Simulation summary

Formula & System & Method & Atomic volume [Å3/atom] \\
\hline
vanadium aluminum carbide MAX phase & -1% uniaxial strain along [11-20] & GGA-PBEsol & 11.6 \\